S on the N site in MgZr$_{3}$N [Pmmm] (on 1 of 6 sublattice sites) was studied in MS0, where its DOS within ~0.4 eV of E$_{F}$ equals 0.629 states/eV per atom.
Within PBEsol, SrCo$_{2}$PAs [I4mm] is found to have a B$_{0}$ of 84 GPa.
Si substituting for V in A15 V3Pd [Pm-3n] (1 in 24) was studied in PET-OMat-S (machine-learned potential), where its substitution energy equals -0.75 eV.
Zr$_{3}$Ni$_{4}$Sb$_{2}$As$_{2}$ [Fmm2] was studied in DD-r2SCANH, where its computed largest gap near E$_{F}$ equals 0.791 eV and its computed energy separation between the highest filled and lowest empty states equals 0.791 eV.
A neutral Hf antisite on the Te site (site 5 of 5) in a sheet of HfTe$_{5}$ (supercell size: 30 atoms, chemical potential limit: Hf-rich) was studied in LDA (remark: doubtful: it includes the strain energy of another functional's geometry), where its E$_{form}$ equals -0.84 eV.
Within HSE06, Nb$_{2}$WMo$_{4}$ [Fmm2] is found to have a computed band gap of 0.00 eV.
Au on the Al site in NiAl$_{2}$O$_{4}$ [I4$_{1}$/amd] (on 1 of 8 sublattice sites) was studied in PBEsol, where its DOS within ~0.4 eV of E$_{F}$ equals 0.374 states/eV per atom, its spin polarisation in the vicinity of the Fermi level equals -87.14 %, its total magnetic moment per cell equals 8 μ_B and its maximum local spin moment equals 1.584 μ_B.
Within PBEsol, AuCu$_{3}$Sn$_{2}$Bi$_{2}$(11$\bar{2}$0) surface [P3m1] (slab thickness = 10.7 Å) is found to have a surface energy σ of 0.77 J/m^2.
Hg on the Ga site (site 1 of 3) in monoclinic GaTe [C2/m] (doped with 5.56% mercury) was studied in rVV10, where its computed largest gap near E$_{F}$ equals 0.338 eV and its computed energy separation between the highest filled and lowest empty states equals 0.000 eV. As measured, undoped GaTe (monoclinic, C2/m) has a band gap of 1.8 eV (direct).
Within r2SCAN, Li$_{4}$Tl$_{2}$Al$_{2}$SeS$_{7}$ [P1] is found to have an orientationally averaged effective hole mass (harmonic average) of 0.719 m0.
Zn on the In site (12-fold site) in NiIn$_{4}$ [R$\bar{3}$m] (on 1 of 28 sublattice sites) was studied in LDA, where its DOS within ~0.4 eV of E$_{F}$ equals 0.466 states/eV per atom.
A (100)-oriented film of CsHSe (≈10-Å-thick layer with the outermost Cs substituted by Tl, indices in the ordered crystal's lattice basis) was studied in optB86b-vdW, where its computed lowest direct bandgap equals 2.092 eV.
Within HSE06, CuIn$_{5}$Se$_{8}$ [C2] is found to have a computed largest gap near E$_{F}$ of 1.028 eV and a computed energy separation between the highest filled and lowest empty states of 1.028 eV. As measured, CuIn5Se8 (phase not stated) has a band gap of 1.15 eV.
Within AM05+U, Mn on the Ga site (site 1 of 2) in hexagonal Ga$_{2}$S$_{3}$ (on 1 of 12 sublattice sites) is found to have a total magnetic moment per cell of 3.995 μ_B and a maximum local spin moment of 4.486 μ_B.
La$_{2}$Ir$_{3}$CoSi$_{4}$ [P$\bar{4}$m2] was studied in r2SCAN, where its DOS within ~0.4 eV of E$_{F}$ equals 0.451 states/eV per atom.
A 2D form of PbMnBr$_{4}$ [P2/m] (2L) was studied in HSE06+D3, where its maximum local spin moment equals 4.581 μ_B.